{"formula": "SrEuGe4", "sg": "I-4m2", "xc": "PET-OMat-S (machine-learned potential)", "cell volume per atom [A^3/atom]": 25.2}
{"formula": "B1 magnesium telluride(001) slab", "case": "film thickness 14.9 Å", "xc": "PET-OMat-S (machine-learned potential)", "surface energy σ [J m⁻²]": 0.24}
{"formula": "MoTi", "sg": "Pm-3m", "case": "(110) surface, 11.1 Å film", "xc": "WC", "remark": "doubtful: it includes the strain energy of another functional's geometry", "surface energy σ [J m⁻²]": 2.42}
{"formula": "FeCo2Ni(100) slab", "sg": "I-4m2", "case": "film thickness 7.0 Å", "xc": "PBEsol", "surface energy σ [J m⁻²]": 2.86}
{"formula": "CuAu-ordered GaAs0.5P0.5", "sg": "P-4m2", "xc": "PBE", "mass density [g/cm3]": 4.582, "average nearest-neighbor distance ⟨d_NN⟩ [angstrom]": 2.420, "avg. distance from As to its 4 NNs [angstrom]": 2.465, "avg. distance from P to its 4 NNs [angstrom]": 2.405}
{"formula": "RbK2B2Ta3O12", "sg": "Amm2", "xc": "LDA", "remark": "doubtful: it includes the strain energy of another functional's geometry", "formation energy [eV atom⁻¹]": -2.99}
{"formula": "NaBiS2", "sg": "R-3m", "case": "(11-20) surface, 6.0 Å film", "xc": "HSE06@PBE", "VBM depth below vacuum [eV]": 4.85}
{"formula": "MgZnGe2O6", "sg": "R3", "xc": "PBE", "theoretical max. energy gap near E_F [eV]": 2.943, "theoretical occupied-unoccupied gap [eV]": 2.943}